Simulation summary

β-Ga2O3 in C2/m, Ti on Ga's site next to a vacancy of Ga, charge +1, spin 1/2, on the Ga site with 4 O at a mean 1.84 Å and the Ga site with 4 O at a mean 1.84 Å, about C2 symmetry, nucleus: O with 2 Ga at 1.87 to 2.03 Å and 1 Ti at 2.05 Å, 3.15 Å from the atom with the most spin, mean of 2 alike / r2SCAN on HSE06 geometries (remark: the ground state is unsure; may be spin-contaminated) / ¹⁷O CQ: -5.33 MHz / atomic spin population (Voronoi partitioning): -0.476 electrons
interstitially incorporated H close to where an amorphous SiO2 film meets a single layer of MoS2, 0.4 Å into the monolayer MoS2 from interface 1, bonded to 1 O at charge +1, bonded to 1 H at charge -1, Fermi level at the VBM of monolayer MoS2, against H2 molecules / HISS (remark: one site in one model; not checked against measurements) / E^f (q = 0): 1.51 eV
Ir(111) (clean surface), Cl atom (in Cl3Mo; bonded to Mo) of the adsorbed product of the step MoCl4* → MoCl3* + Cl* (earlier: MoCl5 dissociates at its bond to Cl), coverage 0.98 per nm² / r2SCAN on r2SCAN+rVV10 geometries (remark: the product may have lower forms; a charge-transfer final state, so the main line may lie higher) / Bader charge of Cl with the core hole (hole charge included): 0.03 e / Bader electron gain ΔN of the adsorbate in response to core ionization (overestimates the transferred charge): 0.89
gas-phase dissociative electron attachment e⁻ + WCl5(OtBu) → WCl4(OtBu)⁻ + Cl / PBE0-D3(BJ)//ωB97X-D3(BJ) (remark: not checked against measurements) / Eth (thermochemical, 0 K): -0.21 eV
MgO in Fm-3m, Hg on Mg's site, charge +2, spin 1, about Oh symmetry, nucleus: O with 5 Mg at 2.13 to 2.16 Å and 1 Hg at 2.15 Å, 2.15 Å from the atom with the most spin, mean of 6 alike / DD-PBE0 on HSE06 geometries / ¹⁷O hyperfine coupling (Axx + Ayy + Azz)/3: -20.5 MHz / ¹⁷O dipolar hyperfine coupling T (A∥ = a_iso + 2T): -21.9 MHz / ¹⁷O CQ: -7.45 MHz / atomic spin population (Voronoi partitioning): 0.249 electrons
dipolar dissociation (DD) channel e⁻ + Nb(SiH3)Cl4 → Cl⁻ + [Nb(SiH3)Cl3]⁺ + e⁻ (gas phase) / CCSD(T)//ωB97X-D3(BJ) (remark: not checked against measurements) / Eth (thermochemical, 0 K): 7.42 eV
the aqueous cleavage of the Ge-Ge bond of GeH2(GeH3)-GeH3 (a cluster model of germanium) by water, 6 further explicit waters, in pure water, direct path with no adduct / r2SCAN-D4/SMD//B3LYP-D4 (remark: this method missed its lab check) / Gibbs energy change ΔG for forming the prereaction complex from the separated reactants at 25 °C: 20.6 kJ mol⁻¹ / relative Gibbs energy ΔG of the intermediate (bond cleaved, incoming group bound to the central atom, 25 °C, separated reactants as zero): 149.8 kJ mol⁻¹ / Gibbs free energy of the product complex relative to the separated reactants at 25 °C: 41.1 kJ mol⁻¹
Co(0001) (clean surface), F atom (bonded to W) of intact adsorbed WF6, coverage 1.19 per nm² / r2SCAN ΔSCF on r2SCAN+rVV10 geometries (remark: its lab check passed, but had no case like this; partly dissociated, with a bond stretched by over 18%) / F 1s binding energy (referenced to the Fermi level, calibrated to one measured line): 683.67 eV
aqueous etch step in which HF breaks the Si-O bond of the Ga-silicate cluster Si(OH)3-OGa(OH)2(H2O), 3 further explicit waters, etchant at 1 mol/L, associative path / ωB97M-V/C-PCM//B3LYP-D4 (remark: this method missed its lab check; the metal has fewer neighbors than in many solids, so may react far more easily than its film; the metal may hold too few waters; forms with a further bridge, which can be much lower, were left out) / ΔG‡ at 25 °C (maximum rise in G from the reactants or any prior minimum): 59.0 kJ mol⁻¹ / log10 of the Eyring rate constant per bond (s⁻¹) at 25 °C and 1 M etchant: 2.5
Au/Cu(100) (single adatom, 1.5% biaxial tensile strain) / transition-state theory on PBEsol with r2SCAN+rVV10's prefactor (remark: not checked against measurements; the prefactor is assumed, and may be tenfold off) / exchange rate per path with a surface atom at 25 °C: 0.080 s⁻¹ / exchange rate per path with a surface atom at 100 °C: 40 s⁻¹ / exchange rate per path with a surface atom at 250 °C: 47000 s⁻¹ / exchange rate per path with a surface atom at 400 °C: 2.4e+06 s⁻¹
low-cristobalite SiO2 (101) facet terminated by single silanols at 4.9/nm², C atom (in C4H11N2Sb; bonded to 2 H and N) of the adsorbed product of the step O-Sb(NMe2)2* + H → O-Sb(NMe2)(NMeCH2)* + H2 (earlier: Sb(NMe2)3 binds at O-H and loses NMe2 as HNMe2), coverage 0.61 per nm² / r2SCAN ΔSCF on r2SCAN+rVV10 geometries (remark: not checked against measurements; the product may have lower forms; about the mean of a spin-split line) / initial-state part of the C 1s shift (relative to C bonded to 3 H and N in gaseous Sb(NMe2)3): 0.68 eV
W in No. 229, Ir solute substituting for W at the 71° mixed dislocation with Burgers vector 1/2⟨111⟩, Burgers vector 1/2⟨111⟩, line along ⟨111⟩, glide plane (110), one defect per 8.2 Å of line / r2SCAN on PBEsol geometries (remark: this method missed its lab check) / defect–dislocation binding energy, positive for attraction: 1.31 eV
cubic Y2O3 in Ia-3, Sb on Y's site, on the Y site with 6 O neighbours at a mean 2.28 Å, net spin 1 μB at charge +1 and 0 μB at charge 0 / DD-r2SCAN (remark: one charge is never the lowest (negative U); the host also self-traps holes; such barriers missed their lab check, and real ones can be far lower) / classical barrier to hole trapping by the defect in charge state 0, from configuration-coordinate curves: 0.86 eV / hole capture barrier from Marcus theory (initial charge state 0): 0.58 eV
additional rhodium atom in the amorphous La2O3 matrix, charge -1, Fermi level at mid-gap, mean over cells' lowest sites / r2SCAN+rVV10 on r2SCAN geometries (remark: not checked against measurements; a learned potential made the glass; the glass settled further in some cells) / solution energy referenced to bulk Rh: 1.91 eV / formation energy with μ_Rh set to the energy of an isolated Rh atom: -3.88 eV
substrate-free GeO2 film (tetragonal rutile, P42/mnm) with (110) orientation and 4 layers of cations, 2×1 cell, with 2 NH3 taken up on each face per 36 Å² cell / r2SCAN+rVV10 (remark: not checked against measurements; sensitive to the arrangement of H) / magnitude of the vacuum potential step across the slab: 0.00 eV / ionisation potential shift relative to the clean slab (measured from the bulk valence band maximum, averaged over the two faces): -2.68 eV
MFM capacitor at V = 0 (film: Pca21 Hf0.5Zr0.5O2 (001), both electrodes: TiN (111) with Ti termination), 8 cation planes thick, ordered alloy, rock-salt TiN strained to fit the film, abrupt single-domain model, polarization counted from cubic fluorite, with Pt in place of the metal of the electrode's first plane at its top interface, polarized toward the top interface / PBEsol on r2SCAN+rVV10 geometries (remark: the same calculation in HSE06 missed its lab check; an electrode reconstructed) / Schottky barrier for electrons ΦBn (P away from the contact): 0.93 eV / electron barrier height for polarization directed toward the interface: 2.50 eV / p-type Schottky barrier with polarisation pointing away from the interface: 3.15 eV / hole injection barrier at the electrode to which the polarization points: 1.58 eV
a-Al2SiO5, reaction Si-O + H2 → Si-H + H-O of one molecule with one Si-O bond, mean over 3 typical bonds / r2SCAN+rVV10 (remark: barely checked against measurements; a learned potential made the glass; probably about 0.2 eV too low, to judge by coupled cluster on molecules; the search is unsure in glasses with a metal; at some sites the attacked bond doesn't fully break) / transition-state energy relative to the gas-phase molecule and pristine glass: 2.71 eV / activation energy Ea from the lowest-energy pre-reaction state at the bond: 2.66 eV
diamond cubic Si in Fd-3m, Zn on Si's site next to interstitial C, net spin 1 μB at charge -1 and 0 μB at charge -2, in a metastable form at charge -1 / DFT-HSE06 (remark: the same atoms are lower as another defect) / ΔQ in the one-dimensional configuration coordinate diagram (-1/-2): 0.93 amu^½ Å / largest atomic displacement between the -1 and -2 charge states: 0.10 Å
zircon-type HfSiO4, palladium interstitial / DFT-r2SCAN (remark: this charge state isn't settled) / Bader charge on Pd for defect charge state q = +2: 0.79 e
V_N–2F complex near the Al2O3/Al0.25Ga0.75N(0001) interface, 1.5 Å into the Al0.25Ga0.75N from interface 1, the Ga face, (0001), of Al0.25Ga0.75N against Al2O3 / DFT-HSE06 (remark: one site in one model; the defect moves or rebonds away from this site; a lower state of another sort isn't counted; includes a wider rearrangement of the stack; not checked against measurements) / E_bind (positive = bound) referenced to 2 F atoms in vacuum, EF = EV of Al0.25Ga0.75N: 5.10 eV
the gas-phase ligand exchange TaH(CH3)2Cl2 + BH3 → TaH2(CH3)Cl2 + BH2CH3 / ωB97M-V//ωB97X-D3(BJ) (remark: not checked against measurements) / heat of reaction ΔH at 298 K: -8.0 kJ mol⁻¹ / Gibbs free energy change for the reaction at 100 °C and 1 bar: -16.2 kJ mol⁻¹ / Gibbs free energy change for the reaction at 200 °C and 1 bar: -18.3 kJ mol⁻¹ / Gibbs free energy change for the reaction at 300 °C and 1 bar: -20.3 kJ mol⁻¹ / Gibbs free energy change for the reaction at 400 °C and 1 bar: -22.3 kJ mol⁻¹
bare GaN (10-10) substrate, surface N atom (bonded to 3 Ga, and to Si of the adsorbate; level with the adsorbate-free surface's top heavy atom) beside intact adsorbed SiF4, coverage 1.01 per nm² / r2SCAN ΔSCF on r2SCAN+rVV10 geometries (remark: its lab check passed, but had no case like this; partly dissociated, with a bond stretched by over 18%) / BE(N 1s) relative to E_vac of the surface prior to adsorption (single-line experimental calibration): 402.43 eV / N 1s CLS relative to the substrate component: 0.65 eV / initial-state N 1s chemical shift referenced to the substrate signal: 0.05 eV / relaxation contribution to the N 1s chemical shift with respect to the substrate peak: 0.60 eV
protolytic ligand exchange Rh(Me-amd)(CO)2 + N2H4 → Rh(NH2NH)(CO)2 + HMe-amd in the gas phase, HMe-amd: N,N'-dimethylacetamidine, Me-amd: N,N'-dimethylacetamidinate / PBE0-D3(BJ)//ωB97X-D3(BJ) (remark: the same calculation in ωB97M-V missed its lab check on activation energies; the saddle lies below the separated products) / Δ‡H at 298 K (singlet PES, referenced to separated reactants): -30.8 kJ mol⁻¹
Zn at the coincidence boundary between Cu (111) and Ti (0001), substituting on the most open Cu site, one solute atom per 0.66 nm², matched at 4:3 surface cells, rotated by 30°, Ti strained by -0.6% and -0.6% / DFT-r2SCAN (remark: not checked against measurements; an idealized interface, with no sites tried inside the Ti) / impurity segregation energy with respect to the substitutional position in bulk Cu (negative = attractive): 0.07 eV